Computed values

| crystal | space group | system | theory | conduction band minimum below the vacuum level [eV] |
|---|---|---|---|---|
| GaS (gallium monosulfide) | R-3m | two-dimensional (2D) nanosheet, 2 monolayers | DFT (LDA) | 4.02 |
| Li2CaGeO4 (lithium calcium germanate) | I-42m | (100) face, d_slab = 12.8 Å | DFT-PBEsol | 3.50 |
| Hf2TiS3Se3 | Cm | sheet, 2 layers | hybrid DFT (HSE06) | 5.14 |
| GaAlSb2 | R3m | (11-20) surface, 4.4 Å film | HSE06@PBE | 3.57 |